Computed values

[r²SCAN] GeRuS in Pmn21, at 600 K: a-axis κph within one 100 nm crystallite = 9.1 W/mK, phonon thermal conductivity in the b direction inside one 100 nm grain = 5.7 W/mK, lattice thermal conductivity κL of an individual 100 nm crystallite along the c axis = 5.7 W/mK